| Formula | Symmetry | Case | Method | Remark | Interstitial Br–vacancy binding energy without zero-point correction (positive = attractive) [eV] | Trapping energy of interstitial bromine at the vacancy (positive if trapping is favourable, including r2SCAN zero-point energy) [eV] |
|---|---|---|---|---|---|---|
| Ta2N | P-31m | Br trapped at a vacancy of Ta, Br next to 7 Ta and 4 N | PBEsol on rescaled r2SCAN geometries | not checked against measurements; the lowest interstitial has a host atom off its site, which may take a high barrier to reach; in the undisturbed crystal it would dissolve less, bind to vacancies more strongly and perhaps move faster; the small cell strains the interstitial, raising its energy | 5.92 | 5.93 |